Computed values

Formula	Functional	Remark	Harmonic free energy of adsorption at 10 Pa (200 °C) [eV]	Harmonic free energy of adsorption at 10 Pa (300 °C) [eV]	Harmonic free energy of adsorption at 10 Pa (400 °C) [eV]
PH$_{3}$ adsorbed on CoAl(110) exposing both Al and Co atoms	rev-vdW-DF2	this method missed its lab check on binding energies	-0.50	-0.28	-0.05
AlH$_{2}$Cl on the Al-terminated (110) surface of Al$_{3}$Ta	RPBE//rev-vdW-DF2	the same calculation in rev-vdW-DF2 missed its lab check on binding energies	-0.33	-0.07	0.19
SiH$_{3}$F adsorbed on Ti$_{5}$Si$_{3}$(0001) exposing both Si and Ti atoms	rev-vdW-DF2	this method missed its lab check on binding energies; the program warned about an electronic state	-1.28	-1.02	-0.77
SiH(CH$_{3}$)$_{3}$ on Ni(111)	optB88-vdW//rev-vdW-DF2	the same calculation in rev-vdW-DF2 missed its lab check on binding energies	0.54	0.76	0.97